First-principles data

InSn2SbTe5 (Cmc2_1, #36), sheet, layer count 1 | HSE12s | calculated bandgap: 0.93 eV
FrK2CrO4 (I-42m), (100) surface, 12.7 Å film | PBEsol | near-Fermi-level density of states (DOS, window half-width ≈ 0.2 eV): 0.627 states/eV per atom | spin polarisation in the vicinity of the Fermi level: 99.97 % | maximum local spin moment: 0.850 Bohr magnetons